compound; symmetry; system; method; remark; ρ(295 K) of a square wire, w = h = 5 nm [μΩ-cm]; ρ(295 K) of a square wire, w = h = 10 nm [μΩ-cm]; ρ(295 K) of a square wire, w = h = 20 nm [μΩ-cm]
PtAg3; Pm-3m; (111) top surface, current along [10-1], single crystal with fully diffuse surfaces; r2SCAN + a Boltzmann size-effect model; "not checked against measurements; its bulk resistivity comes from a calculation that missed its lab check"; 23.1; 12.9; 7.77